Calculated properties

According to r²SCAN+U, Gd4Cr4O11 (space group P1) has an E_form of -3.03 eV/atom.
According to r²SCAN, tetragonal Ca2Rh2Sn (space group P4/mbm) has an E_form of -0.58 eV/atom.
At the r²SCAN+rVV10 level, Rb3Na2As4 (space group C2/m) shows an E_form of -0.57 eV/atom.
At the r²SCAN+rVV10 level, Bi4In9Ga3S24 (space group Pm) shows an E_form of -0.71 eV/atom.
According to r²SCAN, orthorhombic Ni4Pt (space group Imma) has an E_form of 0.00 eV/atom.
At the r²SCAN level, La2MnZnAs2O2 (space group P-4m2) shows an E_form of -2.14 eV/atom.
According to r²SCAN, YAu2ZnAl2 (space group P-3m1) has an E_form of -0.59 eV/atom.
At the r²SCAN level, tetragonal Al2Pd3Sc (space group P4/mmm) shows an E_form of -0.90 eV/atom.
At the r²SCAN+rVV10 level, monoclinic In2Li2SSe3 (space group C2) shows an E_form of -1.05 eV/atom.
At the r²SCAN level, La5Sc (space group Cmmm) shows an E_form of 0.04 eV/atom.
According to r²SCAN, Pd12P5 (space group I4/m) has an E_form of -0.44 eV/atom.
At the r²SCAN level, tetragonal Co9Ga4La (space group I4/mcm) shows an E_form of -0.18 eV/atom.
At the r²SCAN+rVV10 level, C10H12ClNO3S (space group P-1) shows an E_form of -0.27 eV/atom.
According to r²SCAN, hexagonal Ag2Nb2O21P6 (space group P63/m) has an E_form of -2.27 eV/atom.
According to r²SCAN, tetragonal Ga3Pd12W (space group P4/mmm) has an E_form of -0.37 eV/atom.
At the r²SCAN+U+rVV10 level, monoclinic AgCl8Cu2Rb3 (space group C2/m) shows an E_form of -1.35 eV/atom.
At the r²SCAN level, tetragonal BiCaF2Sr (space group I4mm) shows an E_form of -2.94 eV/atom.
At the r²SCAN level, LaYAl2 (space group Fm-3m) shows an E_form of -0.40 eV/atom.
At the r²SCAN level, tetragonal BaP2RhTi (space group I-4m2) shows an E_form of -1.23 eV/atom.
According to r²SCAN, orthorhombic CdCsF6Zn (space group Imma) has an E_form of -2.40 eV/atom.
According to r²SCAN, Y8P3SeS4 (space group R-3m) has an E_form of -2.15 eV/atom.
According to r²SCAN, tetragonal AuFeMn2N (space group P4/mmm) has an E_form of -0.36 eV/atom.
According to r²SCAN, rhombohedral O8Pt4Rb (space group R-3m) has an E_form of -0.71 eV/atom.
At the r²SCAN level, hexagonal AlB6V2 (space group P6/mmm) shows an E_form of -0.51 eV/atom.
At the r²SCAN+rVV10 level, monoclinic Be2Cl6CsK (space group C2/c) shows an E_form of -1.96 eV/atom.
At the r²SCAN level, monoclinic Lu2Mo4O15 (space group P21/c) shows an E_form of -2.58 eV/atom.
At the r²SCAN level, hexagonal PRhSc (space group P-62m) shows an E_form of -1.39 eV/atom.
According to r²SCAN, cubic GaIrPdZr (space group F-43m) has an E_form of -0.76 eV/atom.
At the r²SCAN level, rhombohedral AuN4Ti5 (space group R-3m) shows an E_form of -1.65 eV/atom.
According to r²SCAN, trigonal IrO6SrTi (space group P312) has an E_form of -2.20 eV/atom.
According to r²SCAN, trigonal AsCdF6K (space group P312) has an E_form of -2.39 eV/atom.
At the r²SCAN level, hexagonal B5Cu3Pd9 (space group P-62m) shows an E_form of -0.13 eV/atom.